Task: estimate the GGA-PBEsol result for the band of the bend of OH bonded to two Hf (the highest in wavenumber of 6 such; one mode per cell) on a-HfO₂ with 6.7 surface OH sites per nm² (1.2 nm² cell) (remark: not checked against measurements; one small patch, and a learned potential made the glass).
Answer: integrated IR absorption intensity per cell, polarised along the surface normal 2.3 km/mol

Q: What does rev-vdW-DF2 give for the band of the wag of H bonded to Ru and Si (one mode per cell) at the reacting site after the step Si-H* + Ru(EtCp)(dmpd) → Si-Ru(EtCp)* + Hdmpd (dmpd = 2,4-dimethylpentadienyl) on H-terminated Si(100)-(2×1) (one H per dimer atom) (1.2 nm² cell) (remark: not checked against measurements; the product may have lower forms)?
A: The integrated IR absorption intensity per cell, polarised along the surface normal is 1.8 km/mol.

Q: What does GGA-PBEsol give for the band of the rock of CH3 bonded to N (the 3rd highest in wavenumber of 3 such; 2 modes per cell) at the reacting site before the step O-Hf(C5H5)(NMe2)(OH)* + H2O → O-Hf(C5H5)(OH)2* + HNMe2 (earlier: HfCp(NMe2)3 binds at O-H and loses NMe2 as HNMe2, then H2O replaces the grafted group's NMe2 with OH, releasing HNMe2) on Q³ α-cristobalite SiO₂(101) surface (4.9 SiOH nm⁻²) (1.6 nm² cell) (remark: not checked against measurements; rough, from few k-points)?
A: The in-plane IR intensity per cell (x + y) is 3.0 km/mol.

Q: What does GGA-PBEsol give for the band of the less bonded N-H stretch of hydrogen-bonded NH2 bonded to Hf and Si (one mode per cell) at the reacting site before the step N-HfCl2(NH2)* + NH3 → N-HfCl(NH2)2* + HCl (earlier: HfCl4 binds at N-H and loses Cl as HCl, then NH3 replaces the grafted group's Cl with NH2, releasing HCl) on β-Si₃N₄(0001) surface terminated with 6.0 NH₂ and 6.0 NH per nm² (1.5 nm² cell) (remark: not checked against measurements)?
A: The integrated IR absorption intensity per cell, polarised along the surface normal is 15 km/mol.

Task: estimate the r2SCAN+rVV10 result for the band of the skeletal bend at C bonded to two C and three Ru (mixed with the Ru-C stretch of CH bonded to two C and Ru; bend of CH bonded to two C and Ru; one mode per cell) at the reacting site after the step C5H5* → C5H4* + H* (earlier: Cp is adsorbed alone) on clean (0001) surface of ruthenium (1.0 nm² cell) (remark: not checked against measurements; the product may have lower forms).
Answer: integrated IR absorption intensity per cell, polarised along the surface normal 2.3 km/mol

Task: estimate the rev-vdW-DF2 result for the band of the scissor of SiH2 bonded to N and O (mixed with the C-C stretch of CH3 bonded to C; one mode per cell) at the reacting site before the step O-SiH2(NEt2)* + H2O → O-SiH2(OH)* + HNEt2 (earlier: SiH2(NEt2)2 binds at O-H and loses NEt2 as HNEt2) on a-InGaZnO₄ with 6.9 surface OH sites per nm² (1.2 nm² cell) (remark: not checked against measurements; one small patch, and a learned potential made the glass).
Answer: integrated IR absorption intensity per cell, polarised along the surface normal 12 km/mol

Q: What does r2SCAN+rVV10 give for the band of the symmetric N-H stretch of NH2 bonded to Mo and N (one mode per cell) at the reacting site after the step N2H4 → NHNH2* + H* (N2H4 dissociates at a bond to H) on bare Mo(110) (1.1 nm² cell) (remark: not checked against measurements; the product may have lower forms)?
A: The integrated IR absorption intensity per cell, polarised along the surface normal is 0.9 km/mol.

Task: estimate the GGA-PBEsol result for the band of the rock of CH3 bonded to Si (mixed with the antisymmetric Si-C stretch of CH3 bonded to Si; the lower in wavenumber of 2 such; 2 modes per cell) at the reacting site after the step SiMe3(NMe2) → SiMe3* + NMe2* on clean hexagonal La₂O₃(0001) (1.2 nm² cell) (remark: not checked against measurements; the product may have lower forms).
Answer: integrated IR absorption intensity per cell, polarised along the surface normal 0.8 km/mol